Ru on Zn's site in MgZnSe2 (space group P-4m2) (an ordered alloy) was studied in r2SCAN+rVV10 (remark: the spin is unsure), where its local magnetic moment on the Ru atom in charge state -1, within its PAW sphere equals 2.30 Bohr magnetons.